{"formula": "TlCu3S2", "sg": "P-3m1", "xc": "r2SCAN+rVV10", "shear modulus G [GPa]": 12, "Young's modulus [GPa]": 32}
{"formula": "CaFe2Ni3", "sg": "P6/mmm", "xc": "DFT-PBEsol", "volume per atom [Å³ per atom]": 13.7}